* Pt(111) (clean surface), reaction MoCl5 → MoCl4* + Cl* at a full inhibitor layer of acetic acid (bound by AcOH → C2H3O2* + ½ H2; 7.2 per nm²), 10 Pa gas pressure, 1.67 nm² cell: transition-state theory on optB88-vdW//r²SCAN+rVV10 (remark: not checked against measurements; a surface atom is drawn up, over an unknown barrier; an inhibitor lifts off the surface, over an unknown barrier; an unconfirmed saddle; each molecule is taken to wait as the bound ion; includes a rearrangement of the surface; the inhibitors move aside, over an unknown barrier; with estimated vibrations) log10 of the reverse rate constant in s⁻¹ at 400 °C 5.8